Simulation summary

- Ag6ZnGa8 (R-3, rhombohedral): DFT-r2SCAN ΔH_f 0.06 eV/atom